Calculated properties

Crystal, Symmetry, Method, Energy spacing of the two uppermost valence bands [eV]
MgHfNi2Bi2, I-42d, r2SCAN, 0.15
C36H34O2, P-1, r2SCAN+rVV10, 0.69
LiPdPSe₄, I4/mcm, r2SCAN, 0.58
NaAgGeBr4, Imma, r2SCAN+rVV10, 0.01
CuPtSbS3, P212121, r2SCAN, 0.00
orthorhombic barium plumbate, -, r2SCAN, 0.01
ZnTiAs₂O₆, Pm, r2SCAN, 0.32
AgAs₂Br, P3m1, r2SCAN+rVV10, 0.47
ordered CdTe₀.₈₇₅Se₀.₁₂₅, F4̄3m, r2SCAN+rVV10, 0.00
Rb2AgMg2F7, I4/mmm, r2SCAN, 0.06
RbPbTaS₄, P2₁/m, r2SCAN+rVV10, 0.00
C₁₆H₁₁NO, P1̄, r2SCAN+rVV10, 0.16